Compound & Method & Remark & Through-sheet diffusion barrier from where the atom lands [eV] \\
\hline
lone manganese adatom on suspended monolayer graphene with a subnanometre one-ring pore (six C atoms removed) whose 6 edge atoms are each capped by one hydrogen atom & rev-vdW-DF2 on r2SCAN+rVV10 geometries & not checked against measurements; the highest hop lies on one face, not in the crossing & 1.39 \\